Formula, Space group, Case, Theory, Remark, Result
ZrSn2O6, #162, "Zr-site Hf, 1 in 6", r2SCAN, -, lattice constant a 5.265 Å; lattice constant c 4.574 Å; mean distance from the doped site to its 6 nearest neighbours 2.117 Å; change in volume per atom -0.184 %
Ba3SiGe2O9, #166, -, PBEsol, -, formation energy -2.55 eV per atom
W2SeTe3, -, "Te-site Sb (site 1 of 3) in a sheet, 1 in 18", MACE-MPA-0 (machine-learned potential), -, substitution energy 1.11 eV
Ca3SeC3, #187, -, DD-RSH-CAM, -, onset of strong absorption (10 per μm) 3.167 eV; reflectance at 589 nm 17.26 %; refractive index at 589 nm 2.421; extinction coefficient at 589 nm 0.000; refractive index at 193 nm 2.313; extinction coefficient at 193 nm 0.932
K2NaGaH6, #225, -, r2SCAN, -, formation energy -0.22 eV per atom
CrIr2Pd, #166, "(10-10) face, 7.7 Å film", PBEsol, -, computed band gap 0.00 eV
FeMnAl2, P4/mmm, -, HSE06, -, density of states within about 0.4 eV of the Fermi level 0.340 states/eV per atom; spin polarisation near the Fermi level -25.52 %; largest spin moment on one atom 3.570 μB
alpha-Cu3V2O8, P-1, "Te substituting for V, 1 in 4", r2SCAN, -, lattice constant a 5.186 Å; lattice constant b 5.441 Å; lattice constant c 6.554 Å; mean distance from the doped site to its 4 nearest neighbours 1.856 Å; change in volume per atom 3.137 %
Ti3AgCu4, #25, "neutral Cu antisite on the Ag site, 32-atom cell", HSE06, -, density of states within about 0.4 eV of the Fermi level 0.552 states/eV per atom
NbV4In, #216, "neutral vacancy on the In sublattice, 24-atom cell", rVV10, "doubtful: the average over energy may be far from the value at the Fermi level itself, and can even change the other way", density of states within about 0.4 eV of the Fermi level 1.337 states/eV per atom
HgZnSe2, #156, "Zn-site Cd (site 4 of 4), 1 in 12", rev-vdW-DF2, doubtful: it includes the strain energy of another functional's geometry, substitution energy 0.08 eV
tetragonal STO, -, "Ti-site Mo, 1 in 8", LDA, doubtful, net spin moment of the cell 0.444 μB; largest spin moment on one atom 0.246 μB